First-principles data

crystal & space group & system & functional & remark & result \\
\hline
C4H4N8O2 & P21/c & +2.4% uniaxial strain along [001] & HSE06+D3 & - & calculated smallest direct gap 3.626 eV; harmonic mean of the directional hole effective masses 4.027 m_0; E$_{strain}$ -0.048 meV per atom; uniaxial stress σ (positive in tension) 0.063 GPa \\
Na$_2$Ta$_2$Se$_3$S & P3m1 & +2% biaxial strain in the (0001) plane & r2SCAN & - & calculated smallest direct gap 0.993 eV \\
RaPbCl$_6$ & R-3 & on the lattice of RaSnCl6 & M05 & - & calculated smallest direct gap 3.871 eV \\
Pb$_3$Zn$_4$S$_5$Se$_2$ & R3m & - & HSE06 & - & calculated smallest direct gap 1.447 eV \\
Li$_{12}$As$_2$BiP & Imm2 & -3.6% uniaxial strain along [010], other dimensions held & PBE0-1/3 & - & calculated smallest direct gap 3.057 eV \\
K$_2$Fe$_2$AlGaH$_{12}$ & C2 & - & BLYP & - & calculated smallest direct gap 1.301 eV \\
AgCNTe & Pnnm & - & HLE17 & - & calculated smallest direct gap 2.588 eV \\
PbHSeBr & P6$_3$mc & - & r2SCAN & - & calculated smallest direct gap 3.152 eV \\
PbGe$_3$SSe$_3$ & Cm & - & HSE06 & - & calculated smallest direct gap 0.875 eV \\
ordered Sn$_{0.25}$Si$_{0.75}$ & Pmmn & - & HSE06 & - & calculated smallest direct gap 1.006 eV \\
C$_7$H$_3$F$_2$As & P2$_1$/m & - & HISS+SOC & - & calculated smallest direct gap 3.494 eV \\
TiSnPt$_2$S$_8$ & C2/m & +1.6% uniaxial strain along [001], other dimensions held & r2SCAN & - & calculated smallest direct gap 0.922 eV \\
ZrFe$_2$Ge & Fm-3m & - & LDA & doubtful: the gap is so narrow that the bands may be crossed or inverted & calculated smallest direct gap 0.107 eV \\
ordered Hf$_{0.25}$Zr$_{0.75}$S$_2$ & C2/m & +1.8% shear strain between [010] and [100] & HSE06@PBE & - & calculated smallest direct gap 1.952 eV \\
AgAlSiS$_4$ & I-4 & - & HSE06 & - & calculated smallest direct gap 4.326 eV; harmonic mean of the directional hole effective masses 1.444 m_0 \\
In$_3$GaTeSe$_2$S & P2/m & +0.75% shear strain between [100] and [010] & M06-SX & - & calculated smallest direct gap 1.332 eV \\